Calculated properties

[r²SCAN] C-decorated (11-24)[1-100] symmetric tilt grain boundary in hcp Ru, interstitial, 1.55 solute atoms per nm²: nearest-neighbour C–Ru spacing (minimum) = 1.95 Å, Q_Bader of solute C = -0.77 e, normal expansion relative to the clean grain boundary = 0.07 Å